Computed values

Q: What does r2SCAN give for tetragonal PtIrLa2C (P4/mmm)?
A: The C11 is 177 GPa, the C12 is 68.2 GPa, the C13 is 47.4 GPa, the C33 is 423 GPa, the C44 is 13.6 GPa and the C66 is 37.6 GPa.

Task: estimate the r2SCAN result for TbFeC2 (Amm2).
Answer: C11 222 GPa, C12 54.1 GPa, C13 80.8 GPa, C22 387 GPa, C23 133 GPa and C33 310 GPa